{"formula": "reaction Mo((CH3)3CN)2(C2H5)Cl* + H* → Mo((CH3)3CN)2Cl* + C2H6* on Mo(110)", "xc": "harmonic transition-state theory on optB88-vdW//rev-vdW-DF2", "remark": "the same calculation in rev-vdW-DF2 missed its lab check on barriers; the barrier may be far too high, as the path may not begin at the reactant's lowest pose", "log10 kb (s⁻¹ per site, unit coverages) at 300 °C": 3.5}
{"formula": "sandwich of non-crystalline Al₂O₃ between TiN(001) slabs (oxygen content raised by 5.2 atoms per nm²)", "case": "Al atom (bonded to 5 O at 1.76 to 2.00 Å; 2.2 Å from the defect's centre; 4.0 Å into the amorphous Al2O3 from the electrode's outer plane) at an O vacancy (3.9 Å into the amorphous Al2O3 from the electrode's outer plane) in a stack", "xc": "r2SCAN ΔSCF", "remark": "atoms' shifts narrowly missed their lab check; one small model of the interface; the stack has a lower, rebuilt form; the frozen core made Al's shifts 12% off in test molecules", "Al 2p CLS vs. the same atom with the defect absent [eV]": 0.36}
{"formula": "Si₃Ge:As (P-4m2, [As] = 3.8×10²⁰ cm⁻³, 3.12% of Ge sites)", "case": "non-SOC calculation, ordered alloy host at its undoped r2SCAN lattice constants, periodic neutral impurity array", "xc": "HSE06 on r2SCAN geometries", "remark": "this method missed its lab check; the sampled k-points may miss some valleys", "electron optical mass in the jellium-doped pure host at equal carrier density [mₑ]": 0.419, "unscreened plasma frequency of the undoped host with the same number of electrons in a jellium background [eV]": 1.11}
{"formula": "aluminum antimonide", "case": "Mg_Al defect", "xc": "r2SCAN+rVV10 with HSE06 band edges + a hydrogenic model with r2SCAN's band mass", "remark": "spin-orbit coupling matters here, and is left out; this method missed its lab check", "(-1/0) charge transition level above the VBM [eV]": 0.06, "(-1/0) charge transition level below the CBM [eV]": 1.70}
{"formula": "non-crystalline In–Ga–Zn oxide with [In]:[Ga]:[Zn] = 2:2:1", "case": "O atom (bonded to 1 In, 1 Ga and 2 Zn at 1.89 to 2.24 Å), quenched structure 3, no defects", "xc": "HSE06 on r2SCAN geometries", "remark": "such values missed their lab check; a learned potential made the glass", "¹⁷O C_Q [MHz]": -2.70}
{"formula": "RuOBr₃ → RuOBr₂ + Br (gas phase)", "xc": "ωB97M-V//ωB97X-D3(BJ)", "remark": "not checked against measurements; a ground state's spin is unsure", "D_0 [eV]": 1.66}
{"formula": "a Si dangling bond (backed by two Ge and one O) near the interface of HfO2/SiO2 on Si0.75Ge0.25(001) strained to Si", "case": "0.4 Å into the Si0.75Ge0.25 from interface 4, the lower (001) face of Si0.75Ge0.25 against SiO2, total charge 0, reaction: Si-H + NH3 → Si-NH2 + H2", "xc": "r2SCAN+rVV10", "remark": "one path at one site in one model; the products have a lower arrangement; not checked against measurements", "reverse activation energy [eV]": 1.41, "reaction energy (negative = exothermic) [eV]": 1.35}
{"formula": "a-InGaZnO₄ (low density, 5.53 g/cc)", "case": "O atom (bonded to 2 In, 1 Ga and 1 Zn; 3.25 Å from the defect) at an O vacancy (charge 0; the missing O was bonded to 2 In and 1 Ga; nearest metals Ga at 1.2 Å, In at 1.8 Å, In at 2.6 Å, Ga at 3.3 Å and Zn at 3.6 Å)", "xc": "HSE06 on r2SCAN geometries", "remark": "such values missed their lab check; a learned potential made the glass", "¹⁷O C_Q [MHz]": -2.98}
{"formula": "gallium nitride", "case": "Cr_Ga defect, charge +1, spin 1, about C3v symmetry, nucleus: Ga with 4 N at 1.93 to 1.99 Å, 3.2 Å from the atom with the most spin, mean of 6 alike", "xc": "HSE", "remark": "the isotropic part lacks core polarization", "smallest-magnitude principal value of the ⁶⁹Ga hyperfine tensor [MHz]": 23.2, "⁶⁹Ga A-tensor eigenvalue of intermediate magnitude [MHz]": 23.3, "gallium-69 hyperfine parameter along the principal axis of strongest coupling [MHz]": 28.2}
{"formula": "Cl substituting for Co at the coincidence interface of Si-terminated CoSi2(111) with β-Si3N4(0001)", "case": "A = 0.49 nm² per solute, coincidence lattice of 4:1 surface meshes, azimuthal rotation 0°, Si₃N₄ strained by -1.2% and -1.2%", "xc": "GGA-PBEsol", "remark": "the same calculation in r2SCAN missed its lab check; an idealized interface, with no sites tried inside the Si3N4; the fracture surfaces are metastable", "Rice-Wang strengthening energy per solute atom (positive = strengthening, negative = embrittling), solute remaining on the CoSi₂ surface [eV]": -2.00}
{"formula": "iridium", "sg": "Fm-3m, No. 225", "case": "S solute atom at an Ir lattice site, coherent TB on (111),", "xc": "r²SCAN", "Q_Bader(S), site nearest the fault plane [e]": -0.19, "shortest interatomic distance from S at the site adjacent to the fault plane (closest site) [Å]": 2.343, "Bader charge of S far from the fault [e]": -0.19, "distance between S and its closest neighboring atom, far from the fault [Å]": 2.344, "ΔV_rel at a site remote from the fault plane [Å3]": 2.4}
{"formula": "clean NiAl(110)", "case": "C atom (bonded to 3 H and N; one of 8 alike) of intact adsorbed Zr(NMe2)4, surface coverage 1.08 nm⁻²", "xc": "RPBE ΔSCF on r2SCAN+rVV10 geometries", "remark": "its lab check passed, but had no case like this", "C 1s core-level binding energy (CLBE, Fermi-level reference, aligned to one measured peak) [eV]": 285.33}
{"formula": "e + CrBr₃ → Br + CrBr₂+ + 2e (dissociative ionization, gas phase)", "xc": "r2SCAN-D4//ωB97X-D3(BJ)", "remark": "not checked against measurements", "thermodynamic threshold (T = 0 K) [eV]": 11.69}
{"formula": "reaction Si3H8* → SiH3SiHSiH3* + H* on Ru/Si-terminated CsCl-type RuSi(110) precovered with 1.2 dmbd per nm²", "case": "1.7 nm² cell, dmbd: 2,3-dimethylbutadiene", "xc": "harmonic transition-state theory on rev-vdW-DF2", "remark": "this method missed its lab check on clean surfaces' barriers; an adsorbate has partly split; it may split as it lands; the surface itself rearranges", "200 °C forward rate constant, log10(k/s⁻¹)": 4.7, "300 °C forward rate constant, log10(k/s⁻¹)": 6.0, "400 °C forward rate constant, log10(k/s⁻¹)": 7.0}
{"formula": "uncovered W(110) vs. NH₂/NH-terminated amorphous Si₃N₄ (4.3 and 4.3 per nm² respectively)", "case": "initial uptake of HfCl4 after the inhibitor butyltrihydroxysilane (100 Pa; a full layer wherever it stays), precursor supplied at 10 Pa", "xc": "transition-state theory on rev-vdW-DF2//r2SCAN+rVV10 (no better than guessing on published processes)", "remark": "this method missed its lab check on sticking probabilities; first steps on ideal surfaces, not a film's selectivity; one patch of a glass that a learned potential made; the limits are for a further step that takes 1 s or no time; the slab has a lower form; this approach missed its lab check on selectivity; uptake on Si3N4 is rough; uptake on W(110) is rough", "lower bound on the base-10 logarithm of the uptake rate on W(110) relative to Si₃N₄ at 150 °C": -42.3, "lower bound on the base-10 logarithm of the uptake rate on W(110) relative to Si₃N₄ at 250 °C": -34.1, "lower bound on the base-10 logarithm of the uptake rate on W(110) relative to Si₃N₄ at 350 °C": -28.6, "upper limit of the common logarithm of the uptake rate on W(110) divided by that on Si₃N₄, 150 °C": -21.8, "upper limit of the common logarithm of the uptake rate on W(110) divided by that on Si₃N₄, 250 °C": -17.6, "upper limit of the common logarithm of the uptake rate on W(110) divided by that on Si₃N₄, 350 °C": -14.7}
{"formula": "methylated amorphous SiO2 (a model of SiOCH), with 2.8 Si-CH3 and 1.4 OH per nm², carrying the product of O-H* + Ru(PhEt)(Et-chd) → O-Ru(PhEt)(Et-chd·H)*", "case": "reaction Ru(PhEt)(Et-chd·H)* + H2 → RuH(PhEt)(Et-chd·H)* + H* (with that H on an atom that held the fragment), A = 1.45 nm² per cell", "xc": "HSE06-D3(BJ)//r2SCAN+rVV10", "remark": "not checked against measurements; a product has no bond to the surface, and might desorb; one patch of a glass that a learned potential made; other bonds change too; the slab may have a lower form", "energy change of reaction from isolated reactants to adsorbed products [eV]": -0.81}
{"formula": "freestanding (110)-oriented film of rocksalt MgO (Fm-3m, 10 cation layers thick)", "case": "2×2 cell of area 50 Å², 2 O added to each side in a peroxo configuration", "xc": "LDA on r2SCAN+rVV10 geometries", "remark": "not checked against measurements", "surface energy σ (mean of both faces, relative to the crystal and free O2 at 0 K) [J m⁻²]": 2.1, "energy relative to the bulk rock salt (Fm-3m) phase and free O2 at 0 K [meV per cation]": 328.0, "energy of the peroxide-bearing film minus that of the bare film and the O₂ consumed, per added O [eV]": -0.666, "magnitude of the vacuum-level step across the film [eV]": 0.00}
{"formula": "nickel monosilicide", "sg": "Pnma, No. 62", "case": "Ga_Ni defect", "xc": "r²SCAN", "ΔV_rel, 192-site supercell [Å3]": 8.2, "distance from the point-defect atom to the closest silicon atom [Å]": 2.42, "Bader charge on the Ga point-defect atom [e]": 0.22}
{"formula": "aqueous conversion of [Ca(NH2OH)(H2O)7]²⁺ (square antiprismatic, singlet, ligand bound by 1 O on N, protonated at amine N) to [Ca(NH2OH)(H2O)6]²⁺ (capped trigonal prismatic, singlet, ligand bound by 1 O on N, protonated at amine N)", "case": "balanced by liquid water; ligand, in any protonation state: hydroxylamine", "xc": "r2SCAN-D4/SMD//B3LYP-D4 with no outer waters", "remark": "not checked against measurements", "ΔG⦵ at 25 °C [kJ/mol]": -0.5}
{"formula": "isolated system of one neutral cobalt atom and one neutral osmium atom", "case": "head-on approach along the lowest potential curve found, at the stated c.m. energy", "xc": "scalar-relativistic PBE0", "remark": "not checked against measurements", "minimum approach distance at an energy of 300 eV [Å]": 0.852, "minimum approach distance at an energy of 1000 eV [Å]": 0.646, "minimum approach distance at an energy of 3000 eV [Å]": 0.471}
{"formula": "one carbon atom incorporated on the silicon sublattice of ScSi at 5.4 Å below the scandium-terminated (010) face", "case": "axes c < a < b", "xc": "BEEF-vdW on rescaled rev-vdW-DF2 geometries", "remark": "the same calculation in rev-vdW-DF2 missed its lab check on pure metals; run without spin, though it may be magnetic", "ΔEf(C_Si) vs. CH₄(g) − 2 H₂(g) and solid Si [eV]": 3.30}
{"formula": "monoclinic zirconia", "sg": "P2₁/c, No. 14", "case": "K_Zr defect", "xc": "HSE", "remark": "the carriers may be the host's own; a charge may not be stable", "maximum stable charge state [e]": 1}
{"formula": "C2/CoSi₂(111) (Si-terminated)", "xc": "rev-vdW-DF2", "net Bader charge of the adsorbate [e]": -1.67, "work function change upon adsorption at one adsorbate per 1.12 nm² [eV]": 0.09, "highest adsorbate normal-mode frequency (harmonic approximation) [cm⁻¹]": 1737}
{"formula": "the gas-phase reaction Zn(NEtMe)2 → ZnH(NEtMe) + MeN=CHMe", "xc": "transition-state theory on ωB97M-V//PBE0-D3(BJ)", "remark": "not checked against measurements", "log10 k∞ (s⁻¹) at 200 °C": -5.9, "log10 k∞ (s⁻¹) at 300 °C": -2.5, "log10 k∞ (s⁻¹) at 400 °C": -0.1}
{"formula": "gaseous BMe(NEt2)", "case": "name: (diethylamido)(methyl)boron", "xc": "ωB97M-V//ωB97X-D3(BJ)", "remark": "not checked against measurements; more diffuse functions might bind the anion more; the ion is at best metastable", "electron affinity (adiabatic) [eV]": -0.05, "VDE (anion) [eV]": 0.17}
{"formula": "rock-salt MgO with 1 Ba for Mg in 16 formula units", "case": "stress-free", "xc": "GGA-PBEsol", "remark": "not checked against measurements", "energy relative to 0.937 rock-salt MgO + 0.063 rock-salt BaO [meV per formula unit]": 265.6}
{"formula": "SiH₃F* → SiH₃* + F* on Ru(0001)", "xc": "harmonic transition-state theory on rev-vdW-DF2", "remark": "this method missed its lab check on barriers; it probably has a faster way to split; only an estimate, as no saddle converged; a reactant or product has no intact minimum", "log10 kb (s⁻¹ per site, unit coverages) at 300 °C": 8.1}
{"formula": "the reaction CF2C(O)CHC(CF2)O* → CF2C(O)CHC(CF)O* + F* on Cu(111)", "xc": "rev-vdW-DF2", "dTS(C-F), breaking bond [Å]": 2.38, "ν_imag of the transition state (magnitude, slab frozen) [cm⁻¹]": 111, "net charge on the adsorbate at the saddle point (Bader partitioning) [e]": -1.67, "zero-point energy correction to the forward activation energy [eV]": -0.07}
{"formula": "amorphous gallium zinc oxide with an atomic Ga:Zn ratio of 5:1", "case": "O vacancy (charge +1; the missing O was bonded to 2 Ga and 1 Zn; nearest metals Ga at 1.6 Å, Zn at 2.0 Å, Ga at 2.5 Å, Ga at 2.8 Å and Ga at 3.2 Å)", "xc": "r²SCAN", "remark": "not checked against measurements; a learned potential made the glass; this form is never the stable one in HSE06", "In, Ga and H hyperfine-induced ESR width (SD of the full spectrum about its centre) [mT]": 117.8, "RMS field spread σB of the whole In, Ga and H EPR hyperfine pattern about its center of gravity (largest single-nucleus contribution excluded) [mT]": 6.8, "participation ratio P of the spin distribution (~170-atom cell, whole cell = 1)": 0.026}
{"formula": "isolated gold adatom on an unsupported 2H-WTe₂ monolayer", "xc": "rev-vdW-DF2", "remark": "a further charge may be stable", "preferred charge state when the Fermi level lies at the middle of the band gap [e]": 0.00}
{"formula": "gas-phase dissociation SnEt2Cl2⁺ → SnEtCl2⁺ + C2H5", "xc": "ωB97M-V//ωB97X-D3(BJ)", "remark": "not checked against measurements", "0 K dissociation energy [eV]": 1.26}
{"formula": "one added water molecule (whole or as two hydroxyls) in amorphous In-Ga-Zn oxide (In:Ga:Zn = 2:3:1)", "xc": "DD-PBE0", "remark": "a learned potential made the glass; not checked against measurements, and a related check on crystals missed", "standard deviation over sites beside voids of the energy as two hydroxyls less that as the whole molecule [eV]": 0.35}